Within r2SCAN + transition-state theory with r2SCAN vibrations, CuAl (space group C2/m) (stoichiometric crystal, cell with β = 125°) (remark: this method missed its lab check on diffusion in compounds; leaves out a mechanism that could be faster; a lower path may exist) is found to have an Arrhenius activation energy of the a-axis net-transport diffusion coefficient (not the tracer one) of Al at 300 °C of 1.99 eV, a log10 D_Al (cm²/s) at 100 °C, ∥ a, net transport, not tracer of -27.4, a log10 D_Al (cm²/s) at 300 °C, ∥ a, net transport, not tracer of -18.1, a log10 D_Al (cm²/s) at 400 °C, ∥ a, net transport, not tracer of -15.5, a frequency factor D0 for net Al transport along a (not the tracer value) of 0.2 cm²/s and an a-axis diffusion activation volume of Al for net transport, not tracer diffusion of 0.94 atomic volumes.